| Crystal | Space group | Case | Method | Remark | Result |
|---|---|---|---|---|---|
| Y2Al3Si2 (yttrium aluminum silicide) | C2/m, monoclinic | - | OFR2 | doubtful: it includes the strain energy of another functional's geometry | E_form -0.57 eV/atom |
| GeSi5 | P21/m | (010) surface, 7.7 Å film, hydrogen-capped | mBEEF | - | ionization potential 5.20 eV |